We ran DFT-PBE on Hf2SrBaO6 (Pmm2) and found that its theoretical smallest direct gap is 3.753 eV. When half-Heusler ScPtSb (F-43m) is calculated with DFT-PBE, the theoretical smallest direct gap is 0.636 eV. We ran DFT-PBEsol on a 2D slab of WSeTe (+2% in-plane uniaxial strain perpendicular to the shortest lattice vector, other dimensions fixed) and found that its theoretical smallest direct gap is 1.331 eV. We ran DFT-PBEsol on ZrSi5C6 (P3m1) (in the TiSi5C6 lattice) and found that its theoretical smallest direct gap is 0.663 eV. When zinc oxide (ZnO) (F-43m) (strained +1.8% in shear between [001] and [110]) is calculated with r²SCANh, the theoretical smallest direct gap is 2.010 eV. In experiments on unstrained ZnO (zinc blende, F-43m), the band gap is 3.27 eV. We ran HSE06@PBE on Mo2S3Se (P-3m1) (+3% biaxial strain in the (0001) plane, other dimensions held) and found that its theoretical smallest direct gap is 1.853 eV. When SnSi2Ge3 (Imm2) ((001) in-plane biaxial strain of +2.4%) is calculated with DFT-HSE06 (remark: doubtful: the step to a band edge, which was taken from another method's bands, may not hold here), the theoretical smallest direct gap is 0.693 eV. When GaYN2 (P3m1) ((0001) in-plane biaxial strain of -2.4%) is calculated with LDA (VWN), the theoretical smallest direct gap is 1.582 eV.